First-principles data

BrISn, two-dimensional (2D) nanosheet, same cell size and shape as PbBrI
functional: PBEsol
calculated bandgap energy: 2.01 eV